First-principles data

* periclase (MgO), B–Ga defect pair (B_Mg–Ga_Mg), charge +1, spin 1/2, about Cs symmetry, nucleus: Mg with 6 O at 2.04 to 2.12 Å and 1 B at 2.53 Å, 2.53 Å from the atom with the most spin: DFT-HSE06 (remark: this charge is never the stable one; the isotropic part lacks core polarization) smallest-magnitude principal value of the ²⁵Mg hyperfine tensor -3.72 MHz, intermediate-magnitude principal value of the ²⁵Mg hyperfine tensor -3.78 MHz, ²⁵Mg HFC principal component Aii (largest in magnitude) -4.20 MHz
* rutile TiO2, F–Mg defect pair (F_O–Mg_Ti), charge 0, spin 1/2, about C1 symmetry, nucleus: Mg with 1 F at 2.01 Å and 5 O at 2.02 to 2.06 Å, part of the defect, 2.06 Å from the atom with the most spin: DFT-HSE06 (remark: this charge is never the stable one; the isotropic part lacks core polarization) smallest-magnitude principal value of the ²⁵Mg hyperfine tensor 1.98 MHz, intermediate-magnitude principal value of the ²⁵Mg hyperfine tensor 2.77 MHz, ²⁵Mg HFC principal component Aii (largest in magnitude) 2.84 MHz